Computed values

When GaSb (F-43m) is measured, the band gap is 0.73 eV (298 K). At the HSE06 level, gallium antimonide-I shows a calculated least direct gap of 0.88 eV.
According to Boltzmann equation in PET-MAD, on a structure that the potential relaxed and DFT didn't, tetragonal KLaPt2O4 (P4/mmm) (temperature: 300) has a mean lattice thermal conductivity at 300 K by the Boltzmann equation in a learned potential of 6.48 W/(m K), a lattice thermal conductivity in its best direction at 300 K by the Boltzmann equation in a learned potential of 9.29 W/(m K), a lattice thermal conductivity in its worst direction at 300 K by the Boltzmann equation in a learned potential of 0.86 W/(m K), a ratio of the best direction's lattice thermal conductivity to the worst's at 300 K by the Boltzmann equation in a learned potential of 10.75, a mean lattice thermal conductivity with one isotope of each element at 300 K by the Boltzmann equation in a learned potential of 6.51 W/(m K) and a mean width of the phonons, as a share of their frequency, at 300 K by the Boltzmann equation in a learned potential of 4.22 %.
At the r²SCAN+rVV10, from the optical spectrum level, orthorhombic Ba2GeTe (Cmcm) shows a plasma energy of the free electrons of 1.51 eV.
At the r2SCAN level, a (0001)-oriented surface of hexagonal Sc6AlB10S2 (P-6m2) shows a surface energy of 1.65 J/m².
At the HSE06 level, tetragonal RbKNaAlH2F4 (P42/mmc) shows a band gap by HSE06 of 7.13 eV.
At the r²SCAN+rVV10 level, ZnAlPSe (R3m) shows a volume of 21.4 Å³ per atom.
According to r²SCAN+rVV10, trigonal Mo2SiSe2S4 (P-3m1) has a volume of 18.9 Å³ per atom.
According to r²SCAN+rVV10, a (010)-oriented surface of orthorhombic RbAgCdTe2 (Pnma) has a surface energy of 0.38 J/m².
According to r2SCAN, orthorhombic Zr2O (Pnnm) has a density of 6.92 g/cm³, an energy above competing phases of 24 meV/atom, a cohesive energy of 6.70 eV/atom and a states at Fermi level of 0.39 per eV per atom.
Experimentally, LiNbO3 (R3c) has a shear modulus of 68 GPa and a Young's modulus of 170 GPa. According to r2SCAN, ilmenite-type lithium niobate (R-3) has a shear modulus of 41 GPa and a Young's modulus of 106 GPa.
According to Boltzmann equation in the hybrid HSE06, tetragonal Be2GeS4 (P-42m) (temperature: 300, grain: 20) has a mean lattice thermal conductivity at 300 K by the Boltzmann equation in HSE06 of 27.35 W/(m K), a lattice thermal conductivity in its worst direction at 300 K by the Boltzmann equation in HSE06 of 25.27 W/(m K), a ratio of the best direction's lattice thermal conductivity to the worst's at 300 K by the Boltzmann equation in HSE06 of 1.25, a mean width of the phonons, as a share of their frequency, at 300 K by the Boltzmann equation in HSE06 of 0.50 %, a share of the lattice thermal conductivity that is tunnelling between modes at 300 K by the Boltzmann equation in HSE06 of 0.00 % and a mean lattice thermal conductivity in HSE06 at 300 K in grains of 20 nm of 6.1 W/(m K).
At the r2SCAN level, trigonal Ba3HfTi2O9 (P-3m1) shows a density of 6.90 g/cm³, an energy above competing phases of 8 meV/atom and a cohesive energy of 6.64 eV/atom.
At the r2SCAN level, BONH2 (P21/c) shows a net moment of 0.00 μB per atom.
According to r²SCAN+rVV10, the (010) surface of Er2HfS5 (Pbam) (remark: 4f levels left out) has an ionization potential of 6.23 eV.
At the r²SCAN0 level, La2W3O12 (P-421m) shows a volume of 19.0 Å³ per atom.
As measured, TlErSe2 (monoclinic) has a density of 7.56 g/cm³ (X-ray). At the r²SCAN+rVV10 level, rhombohedral TlErSe2 (R-3m) shows a density of 7.85 g/cm³ and an energy above competing phases of -55 meV/atom.
At the a fit to the RPA's screening (on r²SCAN's bands) level, Si29C31 (Cm) shows an inverse range of the screening of 1.42 Å⁻¹.
At the HSE06 level, cubic nitrogen trifluoride (P213) shows a calculated band gap of 9.27 eV.
According to r²SCAN+U, LiBaV2Si4O12 (C2/m) has a shear modulus of 55 GPa and a Young's modulus of 143 GPa.
At the r2SCAN level, orthorhombic scandium digermanide (Cmcm) shows a density of 5.72 g/cm³, an energy above competing phases of 21 meV/atom, a cohesive energy of 4.50 eV/atom and a states at Fermi level of 0.37 per eV per atom.
According to Boltzmann equation in PET-MAD, on a structure that the potential relaxed and DFT didn't, CsNaSnTe3 (Pbca) (temperature: 300) has a mean lattice thermal conductivity at 300 K by the Boltzmann equation in a learned potential of 0.21 W/(m K), a lattice thermal conductivity in its best direction at 300 K by the Boltzmann equation in a learned potential of 0.26 W/(m K), a lattice thermal conductivity in its worst direction at 300 K by the Boltzmann equation in a learned potential of 0.19 W/(m K), a ratio of the best direction's lattice thermal conductivity to the worst's at 300 K by the Boltzmann equation in a learned potential of 1.42, a mean lattice thermal conductivity with one isotope of each element at 300 K by the Boltzmann equation in a learned potential of 0.21 W/(m K) and a mean width of the phonons, as a share of their frequency, at 300 K by the Boltzmann equation in a learned potential of 7.95 %.
According to r2SCAN, cubic Cu4CdZnO8 (F-43m) has an energy of formation of -0.84 eV per atom.
At the Boltzmann equation in r²SCAN, with Sc's mass set to 115 level, KZn2ScO4 (R-3m) (temperature: 300, mass of: Sc, mass: 115.0) shows a mean lattice thermal conductivity at 300 K by the Boltzmann equation in r2SCAN, with one element's mass changed of 12.92 W/(m K), a lattice thermal conductivity in its best direction at 300 K by the Boltzmann equation in r2SCAN, with one element's mass changed of 15.51 W/(m K), a lattice thermal conductivity in its worst direction at 300 K by the Boltzmann equation in r2SCAN, with one element's mass changed of 7.75 W/(m K), a ratio of the best direction's lattice thermal conductivity to the worst's at 300 K by the Boltzmann equation in r2SCAN, with one element's mass changed of 2.00, a mean lattice thermal conductivity with one isotope of each element at 300 K by the Boltzmann equation in r2SCAN, with one element's mass changed of 13.36 W/(m K) and a mean width of the phonons, as a share of their frequency, at 300 K by the Boltzmann equation in r2SCAN, with one element's mass changed of 1.92 %.
At the r2SCAN level, tetragonal ScTiNi2 (P4/mmm) shows a phonon-limited resistivity at 300 K along the best direction in r2SCAN of 30.09 μΩ cm, a ratio of the highest to the lowest resistivity by direction in r2SCAN of 2.16, a phonon-limited resistivity at 77 K by Ziman's formula in r2SCAN of 6.94 μΩ cm, a rise of the phonon-limited resistivity with temperature at 300 K in r2SCAN of 0.352 % per K, a Drude lifetime of the electrons at 300 K in r2SCAN of 5.2 fs and a plasma energy in r2SCAN of 5.07 eV.